Calculated properties

Calculations on interstitial C solute atom at the Σ27 asymmetric grain boundary of bcc W, (1 -4 1)/(-11 -4 5), 35.4° (site no. 41 of 77 in order of increasing energy from a machine-learning potential, 0.78 solutes per nm²) with r²SCAN (remark: not checked against measurements) yield a binding energy relative to the solute's most stable bulk W site, negative when bound of -0.96 eV.